DFT results

With scalar-relativistic r2SCAN, we obtain for an isolated Be⁰–Lu⁰ atom pair (different orbitals for different spins, lowest state found) (remark: spin-contaminated, so the true ground state's may differ) a net number of unpaired spins at a separation of 2.4 Å of 1. With RPBE//rev-vdW-DF2, we obtain for cyclo[CCCCHCHCH] adsorbed on Al-terminated RuAl(100) (remark: the same calculation in rev-vdW-DF2 missed its lab check) a formation energy w.r.t. CH<sub>4</sub>(g) + H<sub>2</sub>(g) of 8.85 eV. With r2SCAN+rVV10, we obtain for the etch step (*O)3SiF + H2(g) → (*O)2SiHF + *OH (H2 breaking the Si-O back bond) on amorphous SiO<sub>2</sub> slab terminated with OH at an areal density of 4.1 nm⁻² (1.45 nm² slab cell, reaction at the Si with starting bonds of 1.58 Å to F and 1.60, 1.61 and 1.63 Å to O, of which the 1.63 Å one is cleaved) (remark: one patch of a glass that a learned potential made; one site of one small amorphous model; the reference surface relaxed to a lower form; the surface is metastable, as it has a lower form; charges from the smooth valence density) a q<sub>Bader</sub>(reacting O) at the TS of -1.50 e and a q<sub>Bader</sub>(reacting Si) at the TS of 3.20 e. Calculations on an isolated As⁰–Os⁰ atom pair (lowest electronic state found, relative to the separated-atom limit) with scalar-relativistic Hartree-Fock (remark: not checked against measurements) yield a two-body interaction energy at 0.35 Å separation of 8612.2 eV, a two-body interaction energy at 0.4 Å separation of 5878.4 eV, a two-body interaction energy at 0.45 Å separation of 4146.0 eV, a two-body interaction energy at 0.5 Å separation of 2977.0 eV, a two-body interaction energy at 0.6 Å separation of 1555.3 eV and a two-body interaction energy at 0.7 Å separation of 861.6 eV. With r2SCAN with a full core hole, we obtain for an O atom (neighbours In at 1.97 Å (which has 5 O), In at 2.08 Å (6 O), In at 2.12 Å (6 O); 3.8 Å from the defect) at an O vacancy (charge +2; the missing O was bonded to 3 In and 1 Zn; nearest metals In at 2.1 Å, Zn at 2.5 Å, In at 2.6 Å, In at 2.6 Å and In at 3.5 Å) in a-InZnO (In:Zn = 1:1) (1 eV broadening applied, energy calibrant: measured ZnO peak) (remark: not checked against measurements; a learned potential made the glass; includes a lasting rearrangement of the glass) an O K-edge absorption cross section at the 1st of 3 peaks of 1.03 Mb, a cross section at the 2nd of 3 maxima in the O K-edge NEXAFS of 0.66 Mb and an oxygen K-edge X-ray absorption cross section at peak 3 of 3 of 0.55 Mb. Calculations on crystalline germanium (Fd-3m) with 8.1×10²⁰ cm⁻³ of antimony impurities occupying 1.85% of the lattice sites (non-SOC calculation, ordered array of neutral impurities, host at its undoped r2SCAN lattice constants, conduction band edge defined at L) with TASK on r2SCAN geometries (remark: not checked against measurements) yield a valence-band shift ΔE<sub>v</sub> relative to the undoped crystal, aligned at the host cores of -0.064 eV, a spectral weight retained by the valence band edge of 99 %, a projection of the VBM state onto Sb of 2.6 %, a dopant-induced CB edge shift (host-core reference) of -0.074 eV, a remaining spectral weight at the bottom of the conduction band of 99 % and a Sb-projected weight of the conduction-band edge of 3.4 %. With r2SCAN+rVV10, we obtain for one K adatom on unsupported graphene with a hexagonal hexavacancy, one whole carbon ring taken out (as adsorbed, periodic sheet model with 66 atoms) a work function on the adatom side of the sheet of 3.90 eV. With ωB97M-V//ωB97X-D3(BJ), we obtain for the gas-phase ion-pair formation e⁻ + Si(NMe2)2(OH) → Si(NMe2)(OH)⁺ + NMe2⁻ + e⁻ (remark: not checked against measurements) a thermochemical reaction threshold ΔE(0 K) of 9.56 eV. With scalar-relativistic r2SCAN, we obtain for an isolated pair of neutral P and Cl atoms (lowest electronic state found, classical scattering by the repulsive part of the potential, Cl striking P at rest, by laboratory energy) (remark: not checked against measurements) a nuclear stopping cross-section ε<sub>n</sub> at an incident energy of 214 eV of 345 eV Å², a nuclear stopping cross-section ε<sub>n</sub> at an incident energy of 643 eV of 566 eV Å², a nuclear stopping cross-section ε<sub>n</sub> at an incident energy of 2145 eV of 824 eV Å² and a nuclear stopping cross-section ε<sub>n</sub> at an incident energy of 6434 eV of 1040 eV Å². With r2SCAN on HSE06 geometries, we obtain for F on C's site in 4H-SiC (space group P63mc) (4H polytype, charge 0, spin 1/2, on the quasi-cubic site of C, about Cs symmetry, nucleus: C with 4 Si at 1.83 to 1.89 Å, 1.83 Å from the atom with the most spin, mean of 2 alike) an atomic spin population (Voronoi partitioning) of 0.029 electrons. With HSE06 on r2SCAN+rVV10 geometries, we obtain for 5L-MoS<sub>2</sub> in the AbA/BaB/AcA/CbC/BcB stacking configuration (stacking sequence read from the bottom up, capital letters denote anions) (remark: not checked against measurements) a theoretical E<sub>gap</sub> of 1.5 eV. Calculations on a substitutional Au impurity at the Si site in Ti<sub>5</sub>Si<sub>3</sub> (space group P6<sub>3</sub>/mcm) with r²SCAN yield an Au magnetic moment of 0.0 μB, a relaxation volume of 5.9 Å³, a shortest gold-titanium distance of 2.64 Å and a shortest gold-silicon distance of 2.99 Å.